DFT results

[HSE06-D3(BJ)//r2SCAN+rVV10] NH₂- and H-passivated Si(100)-2×1 with one of each per dimer, lined up on opposite sides of the dimer row, reaction N-H* + MgCp2 → N-Mg(C5H5)* + CpH (first ligand exchange), 1.18 nm² surface cell (remark: not checked against measurements; a ligand has slipped in that state): reactant Ead (negative for exothermic adsorption) = -1.07 eV
[r2SCAN+rVV10] α-cristobalite SiO2(101) with 4.9 single silanols per nm², etch step (*O)3SiF + CHF3(g) → (*O)2SiF2 + *OCHF2 (CHF3 breaking the Si-O back bond), 1.63 nm² cell (remark: not checked against measurements): initial-state adsorption energy Ead (negative for binding) = -0.39 eV, energy of reaction (infinitely separated reactants to product) = 0.29 eV